First-principles data

| Crystal | Symmetry | System | Functional | Result |
|---|---|---|---|---|
| Zr<sub>2</sub>TaNbGe<sub>2</sub> | P-4m2, #115 | - | GGA-PBEsol | resistivity–mean free path product in the basal plane 15.49 10⁻¹⁶ Ω m²; ρλ along the c-axis 30.57 10⁻¹⁶ Ω m²; Poisson's ratio ν<sub>H</sub> in the Hill approximation 0.354 |
| Ni<sub>2</sub>CuAl | I4/mmm, #139 | - | r²SCAN+rVV10 | resistivity–mean free path product in the basal plane 14.20 10⁻¹⁶ Ω m²; ρλ along the c-axis 5.995 10⁻¹⁶ Ω m²; energy relative to the P4/mmm phase 7.60 meV/atom |
| LaNiZnAl | R3m | - | r²SCAN | resistivity–mean free path product in the basal plane 13.19 10⁻¹⁶ Ω m²; ρλ along the c-axis 18.20 10⁻¹⁶ Ω m² |
| CaCu<sub>2</sub>Ag<sub>2</sub> | I4/mmm, #139 | - | GGA-PBEsol | resistivity–mean free path product in the basal plane 13.60 10⁻¹⁶ Ω m²; ρλ along the c-axis 11.01 10⁻¹⁶ Ω m²; Poisson's ratio ν<sub>H</sub> in the Hill approximation 0.380; polycrystalline longitudinal elastic wave velocity v<sub>l</sub> 3.949 km s⁻¹; polycrystalline transverse sound velocity 1.734 km s⁻¹; Debye temperature from elastic constants 221.9 K |
| VReP<sub>2</sub> | P-3m1, #164 | - | r²SCAN | resistivity–mean free path product in the basal plane 11.42 10⁻¹⁶ Ω m²; ρλ along the c-axis 11.29 10⁻¹⁶ Ω m² |
| IrCu<sub>3</sub> | I4/mmm, #139 | - | SOGGA | resistivity–mean free path product in the basal plane 10.31 10⁻¹⁶ Ω m²; ρλ along the c-axis 20.58 10⁻¹⁶ Ω m² |
| LaPt<sub>2</sub>Sn | R-3m, #166 | in the LaPt<sub>2</sub>Ga lattice | r²SCAN | resistivity–mean free path product in the basal plane 8.983 10⁻¹⁶ Ω m²; ρλ along the c-axis 18.84 10⁻¹⁶ Ω m² |
| BaCa<sub>2</sub>Ag | P4/mmm, #123 | - | r²SCAN | resistivity–mean free path product in the basal plane 19.48 10⁻¹⁶ Ω m²; ρλ along the c-axis 22.29 10⁻¹⁶ Ω m² |
| TaSiSb | P4/nmm | - | GGA-PBEsol | resistivity–mean free path product in the basal plane 34.66 10⁻¹⁶ Ω m²; ρλ along the c-axis 40.47 10⁻¹⁶ Ω m²; Poisson's ratio ν<sub>H</sub> in the Hill approximation 0.220; polycrystalline longitudinal elastic wave velocity v<sub>l</sub> 5.314 km s⁻¹; polycrystalline transverse sound velocity 3.183 km s⁻¹; Debye temperature from elastic constants 400.9 K |
| Au | Fm-3m | +1.5% uniaxial strain along [001] | WC | resistivity–mean free path product in the basal plane 8.431 10⁻¹⁶ Ω m²; ρλ along the c-axis 8.370 10⁻¹⁶ Ω m² |
| body-centered cubic Mo | - | -1.5% strain applied along the [001] axis | GGA-PBEsol | resistivity–mean free path product in the basal plane 5.872 10⁻¹⁶ Ω m²; ρλ along the c-axis 5.709 10⁻¹⁶ Ω m²; elastic strain energy 4.950 meV/atom; uniaxial tensile stress (negative in compression) -6.670 GPa |
| ScAlB<sub>4</sub> | P6/mmm, #191 | 1/1 superlattice | GGA-PBEsol | resistivity–mean free path product in the basal plane 15.67 10⁻¹⁶ Ω m²; ρλ along the c-axis 7.916 10⁻¹⁶ Ω m²; Poisson's ratio ν<sub>H</sub> in the Hill approximation 0.229; polycrystalline longitudinal elastic wave velocity v<sub>l</sub> 10.35 km s⁻¹; polycrystalline transverse sound velocity 6.135 km s⁻¹; Debye temperature from elastic constants 970.5 K |
| ordered Mg<sub>0.5</sub>Zn<sub>0.5</sub>Lu | P4/mmm, #123 | in the MgLa<sub>2</sub>Zn lattice | GGA-PBEsol | resistivity–mean free path product in the basal plane 13.83 10⁻¹⁶ Ω m²; ρλ along the c-axis 14.78 10⁻¹⁶ Ω m² |
| HfZrTiN<sub>3</sub> | P3m1, #156 | - | GGA-PBEsol | resistivity–mean free path product in the basal plane 7.927 10⁻¹⁶ Ω m²; ρλ along the c-axis 8.735 10⁻¹⁶ Ω m²; Poisson's ratio ν<sub>H</sub> in the Hill approximation 0.242; polycrystalline longitudinal elastic wave velocity v<sub>l</sub> 7.426 km s⁻¹; polycrystalline transverse sound velocity 4.333 km s⁻¹; Debye temperature from elastic constants 646.1 K |
| α-Ta | - | under uniaxial strain of +2% in the [001] direction, other dimensions fixed | AM05 | resistivity–mean free path product in the basal plane 4.267 10⁻¹⁶ Ω m²; ρλ along the c-axis 4.490 10⁻¹⁶ Ω m² |
| ZrV | P4/nmm, #129 | - | GGA-PBEsol | resistivity–mean free path product in the basal plane 7.569 10⁻¹⁶ Ω m²; ρλ along the c-axis 15.93 10⁻¹⁶ Ω m² |
| PdAg | P-6m2, #187 | - | r²SCAN | resistivity–mean free path product in the basal plane 8.087 10⁻¹⁶ Ω m²; ρλ along the c-axis 13.16 10⁻¹⁶ Ω m²; ΔE relative to the CuPt-type structure 10.64 meV/atom |
| Sr<sub>2</sub>Rh<sub>2</sub>GeSi | P4mm, #99 | - | GGA-PBEsol | resistivity–mean free path product in the basal plane 22.83 10⁻¹⁶ Ω m²; ρλ along the c-axis 15.05 10⁻¹⁶ Ω m²; Poisson's ratio ν<sub>H</sub> in the Hill approximation 0.174; polycrystalline longitudinal elastic wave velocity v<sub>l</sub> 3.733 km s⁻¹; polycrystalline transverse sound velocity 2.344 km s⁻¹; Debye temperature from elastic constants 268.1 K |
| MgMo<sub>2</sub>Au<sub>3</sub> | P4/mmm, #123 | - | GGA-PBEsol | resistivity–mean free path product in the basal plane 6.738 10⁻¹⁶ Ω m²; ρλ along the c-axis 30.03 10⁻¹⁶ Ω m²; Poisson's ratio ν<sub>H</sub> in the Hill approximation 0.342; polycrystalline longitudinal elastic wave velocity v<sub>l</sub> 4.380 km s⁻¹; polycrystalline transverse sound velocity 2.144 km s⁻¹; Debye temperature from elastic constants 284.0 K |
| Zr3In2Al | P4/mmm | - | GGA-PBEsol | resistivity–mean free path product in the basal plane 8.961 10⁻¹⁶ Ω m²; ρλ along the c-axis 30.41 10⁻¹⁶ Ω m²; Poisson's ratio ν<sub>H</sub> in the Hill approximation 0.286; polycrystalline longitudinal elastic wave velocity v<sub>l</sub> 4.948 km s⁻¹; polycrystalline transverse sound velocity 2.707 km s⁻¹; Debye temperature from elastic constants 328.7 K |
| Zr<sub>2</sub>Ta<sub>2</sub>Rh | I4/mmm, #139 | - | GGA-PBEsol | resistivity–mean free path product in the basal plane 7.360 10⁻¹⁶ Ω m²; ρλ along the c-axis 18.10 10⁻¹⁶ Ω m²; Poisson's ratio ν<sub>H</sub> in the Hill approximation 0.349; polycrystalline longitudinal elastic wave velocity v<sub>l</sub> 4.526 km s⁻¹; polycrystalline transverse sound velocity 2.181 km s⁻¹; Debye temperature from elastic constants 277.6 K |
| Sb<sub>2</sub>AlAs<sub>3</sub> | P-3m1, #164 | - | GGA-PBEsol | resistivity–mean free path product in the basal plane 12.29 10⁻¹⁶ Ω m²; ρλ along the c-axis 10.28 10⁻¹⁶ Ω m²; Poisson's ratio ν<sub>H</sub> in the Hill approximation 0.313; polycrystalline longitudinal elastic wave velocity v<sub>l</sub> 4.466 km s⁻¹; polycrystalline transverse sound velocity 2.329 km s⁻¹; Debye temperature from elastic constants 277.0 K |
| PdCu | P-6m2 | - | vdW-DF2 | resistivity–mean free path product in the basal plane 8.428 10⁻¹⁶ Ω m²; ρλ along the c-axis 13.32 10⁻¹⁶ Ω m² |
| PtGe | R-3m, #166 | - | GGA-PBEsol | resistivity–mean free path product in the basal plane 8.976 10⁻¹⁶ Ω m²; ρλ along the c-axis 9.643 10⁻¹⁶ Ω m² |
| Pd2CuIn | I4/mmm | - | N12 | resistivity–mean free path product in the basal plane 13.96 10⁻¹⁶ Ω m²; ρλ along the c-axis 7.897 10⁻¹⁶ Ω m² |
| MoCu3 | P4/mmm | - | r²SCAN | resistivity–mean free path product in the basal plane 6.804 10⁻¹⁶ Ω m²; ρλ along the c-axis 15.71 10⁻¹⁶ Ω m² |
| Y<sub>3</sub>Ru<sub>2</sub>Ni | P4/mmm, #123 | - | GGA-PBEsol | resistivity–mean free path product in the basal plane 19.13 10⁻¹⁶ Ω m²; ρλ along the c-axis 12.54 10⁻¹⁶ Ω m²; Poisson's ratio ν<sub>H</sub> in the Hill approximation 0.312; polycrystalline longitudinal elastic wave velocity v<sub>l</sub> 4.786 km s⁻¹; polycrystalline transverse sound velocity 2.500 km s⁻¹; Debye temperature from elastic constants 313.2 K |
| SrAuZnGa<sub>2</sub> | I-4m2, #119 | - | GGA-PBEsol | resistivity–mean free path product in the basal plane 11.41 10⁻¹⁶ Ω m²; ρλ along the c-axis 12.31 10⁻¹⁶ Ω m²; Poisson's ratio ν<sub>H</sub> in the Hill approximation 0.337; polycrystalline longitudinal elastic wave velocity v<sub>l</sub> 3.562 km s⁻¹; polycrystalline transverse sound velocity 1.765 km s⁻¹; Debye temperature from elastic constants 216.2 K |
| V<sub>3</sub>W | P4/mmm, #123 | - | r²SCAN | resistivity–mean free path product in the basal plane 4.638 10⁻¹⁶ Ω m²; ρλ along the c-axis 4.196 10⁻¹⁶ Ω m² |
| TaGeSb | P4/nmm, #129 | - | GGA-PBEsol | resistivity–mean free path product in the basal plane 27.85 10⁻¹⁶ Ω m²; Poisson's ratio ν<sub>H</sub> in the Hill approximation 0.238; polycrystalline longitudinal elastic wave velocity v<sub>l</sub> 4.833 km s⁻¹; polycrystalline transverse sound velocity 2.832 km s⁻¹; Debye temperature from elastic constants 352.3 K |
| HfTa2 | P-6m2 | - | r²SCAN | resistivity–mean free path product in the basal plane 7.612 10⁻¹⁶ Ω m²; ρλ along the c-axis 11.07 10⁻¹⁶ Ω m² |
| ordered Ti<sub>0.25</sub>Zr<sub>0.75</sub> | P4/mmm, #123 | in the TiTa<sub>3</sub> lattice | GGA-PBEsol | resistivity–mean free path product in the basal plane 6.116 10⁻¹⁶ Ω m²; ρλ along the c-axis 5.723 10⁻¹⁶ Ω m² |